{"formula": "La2Ir4AsP3", "sg": "P-4m2", "xc": "r2SCAN", "elastic shear modulus [GPa]": 80.2, "elastic modulus (E) [GPa]": 210, "Poisson ratio": 0.31, "calculated density [g/cm^3]": 11.6, "bulk modulus B [GPa]": 182, "universal anisotropic index": 0.23}
{"formula": "VFeNi6", "sg": "P4/mmm", "xc": "r2SCAN", "elastic shear modulus [GPa]": 111, "elastic modulus (E) [GPa]": 285, "Poisson ratio": 0.29, "calculated density [g/cm^3]": 8.78, "bulk modulus B [GPa]": 226, "universal anisotropic index": 0.70}
{"formula": "Ce8Re13B12", "sg": "R-3m", "xc": "r2SCAN", "elastic shear modulus [GPa]": 86.4, "elastic modulus (E) [GPa]": 230, "Poisson ratio": 0.33, "calculated density [g/cm^3]": 12.9, "bulk modulus B [GPa]": 223, "universal anisotropic index": 0.26}
{"formula": "TiMo2", "sg": "I4/mmm", "xc": "r2SCAN", "elastic shear modulus [GPa]": 87.8, "elastic modulus (E) [GPa]": 230, "Poisson ratio": 0.31, "calculated density [g/cm^3]": 8.46, "bulk modulus B [GPa]": 203, "universal anisotropic index": 0.62}